First-principles data

According to HSE, a neutral carbon interstitial in Ti$_4$Ir$_3$ (P6$_3$/m) (Ti-rich case, periodic cell with 28 atoms) (remark: doubtful: it includes the strain energy of another functional's geometry) has a formation energy E$_f$ of -1.08 eV.
At the GGA-PBEsol level, neutral interstitial indium in In$_5$AlAs$_5$Sb (P3m1) (36-site supercell, all Δμ = 0 relative to the elemental phases) shows a formation energy E$_f$ of 1.89 eV.
At the GGA-PBEsol level, a neutral selenium-on-gallium antisite defect in a sheet of gallium selenide (Ga-rich case, periodic cell with 36 atoms) shows a formation energy E$_f$ of 4.03 eV.
According to r2SCAN+rVV10, Bi substituting for Si in FeAl3Si2 (Pbcn) (1 in 8) has a density of states N(E) averaged over approximately E$_F$ ± 0.4 eV of 0.232 states/eV per atom.
At the r²SCAN level, Ag$_3$Cu$_5$ (P4mm) shows a density of states N(E) averaged over approximately E$_F$ ± 0.4 eV of 0.276 states/eV per atom.
At the PBEsol+DMFT level, Ta$_3$VCr$_2$Co$_2$ (I4mm) shows a calculated band gap E$_g$ of 0.00 eV.
At the optB88-vdW level, the (110) face of magnesium boron nitride (P4/mmm) (10.9-Å-thick slab) shows an E$_{vac}$ − E$_{CBM}$ of 3.46 eV.
At the HISS level, the (010) face of Si$_2$GeSn (Fmm2) (14.5-Å-thick slab passivated with hydrogen) shows an E$_{vac}$ − E$_{CBM}$ of 3.62 eV.
At the r²SCAN level, the (100) surface of Nb2Se (C2/m) (13.9 Å film) shows a mean NN distance of 2.674 Å, a slab thickness d between the centres of the outermost atoms of 11.95 Å and a shortest interatomic distance of 2.633 Å.
At the HSE level, a thin (001)-oriented layer of Ag$_2$In (~12 Å thick ({0001} of the parent hexagonal lattice)) shows a calculated band gap E$_g$ of 0.00 eV.
At the optB88-vdW level, a neutral vacancy on the germanium sublattice in GeSi$_7$ (P$\bar{4}$m2) (64-atom simulation cell) (remark: doubtful) shows a total spin magnetic moment of the cell of 0.004 μ_B.
According to HSEsol, a thin (100)-oriented layer of RbIn$_4$I$_5$ (slab thickness ca. 11 Å, Miller indices {310} referred to the underlying cubic lattice) has a calculated lowest direct band-gap energy E$_{dir}$ of 2.409 eV.